{"formula": "Ag2RhCl6", "sg": "R-3", "xc": "r2SCAN+D3(BJ)-ATM+SOC", "mean density of states in a window of roughly ±0.2 eV centred on EF [states/eV per atom]": 1.167}
{"formula": "(110) WCr4 surface", "sg": "I4/m", "case": "9.2 Å film", "xc": "vdW-DF-C09", "mean density of states in a window of roughly ±0.2 eV centred on EF [states/eV per atom]": 0.781}
{"formula": "BaSrPdAl", "sg": "R3m", "xc": "r2SCAN", "mean density of states in a window of roughly ±0.2 eV centred on EF [states/eV per atom]": 0.952, "average Fermi velocity [10⁵ m/s]": 3.185}
{"formula": "Pd2Au2Ag3", "sg": "C2/m", "case": "(110) surface, 7.3 Å film", "xc": "SCAN+rVV10", "mean density of states in a window of roughly ±0.2 eV centred on EF [states/eV per atom]": 0.339}